formula	space group	method	remark	mixing energy relative to MoAl5 and MoCu5 in the R32 structure [meV atom⁻¹]
MoAl2Cu3	C2	r2SCAN	doubtful: it includes the strain energy of another functional's geometry	-23.28